DFT results

We ran r²SCAN+rVV10 on Ir₂Si₃Te₃ (space group R3̄, No. 148) and found that its cell volume per atom is 21.5 Å³/atom.
We ran r²SCAN+U on FeInV₂O₈ (space group C2/m, No. 12) and found that its cell volume per atom is 13.0 Å³/atom.
When LaNdO3 (space group R3c) is calculated with r2SCAN, the cell volume per atom is 17.1 Å³/atom.
We ran vdW-DF3-opt2 on AsP₆ (space group P2, No. 3) and found that its cell volume per atom is 24.2 Å³/atom.
We ran r2SCAN on RbGd2H2S2 (space group P63/mmc) and found that its cell volume per atom is 21.1 Å³/atom.
When La₃LuMo₆O₂₄ (space group P1, No. 1) (NM calculation) is calculated with r²SCANh, the cell volume per atom is 14.6 Å³/atom.
We ran HSE06 on La2Gd4O9 (space group C2/m) and found that its cell volume per atom is 15.3 Å³/atom.
We ran r2SCAN on Zn₃Ga₆Ge₃As₄P₈ (space group C2, No. 5) and found that its cell volume per atom is 20.9 Å³/atom.
When Pt₆ZnAl (space group P4/mmm, No. 123) is calculated with r2SCAN, the cell volume per atom is 14.7 Å³/atom.
When ordered NiGe₀.₅Si₁.₅ (space group R3̄m, No. 166) is calculated with r2SCAN, the cell volume per atom is 13.6 Å³/atom.
When V₁₃O₁₄ (space group P1̄, No. 2) is calculated with r2SCAN, the cell volume per atom is 10.0 Å³/atom.
When GaSn₂Bi (space group I4̄2d, No. 122) is calculated with r2SCAN, the cell volume per atom is 33.8 Å³/atom.
When Rb₄NaVWO₄F₈ (space group Pmm2, No. 25) (NM calculation) is calculated with r²SCAN+rVV10, the cell volume per atom is 15.9 Å³/atom.
When TiAl₄C₄ (space group P3̄m1, No. 164) is calculated with r2SCAN, the cell volume per atom is 11.1 Å³/atom.
We ran HSE06+D3 on CdPtW₃Se₁₂ (space group P312, No. 149) and found that its cell volume per atom is 35.0 Å³/atom.
When WSi2N4 (space group P63/mmc) is calculated with r2SCAN, the cell volume per atom is 10.5 Å³/atom.